DFT results

1. Au3 Sb4 Sc2 Y1 in I-42d, #122, temperature: 300: derived from AMSET without the carriers' screening of phonons (r²SCAN's bands fitted to HSE06's, with spin-orbit coupling), and from the phonons' Boltzmann equation (r²SCAN+rVV10) ZT_max (p-type, T = 600 K, κph scaled from 300 K) 2.63
2. In1 Li1 Pt1 Zr1 in F-43m, #216, temperature: 600, bands: hse06, carriers: holes, doping: 19: derived from AMSET without the carriers' screening of phonons (r²SCAN's bands fitted to HSE06's, with spin-orbit coupling), and from the phonons' Boltzmann equation (r²SCAN) ZT_max (p-type, T = 600 K, κph scaled from 300 K) 0.86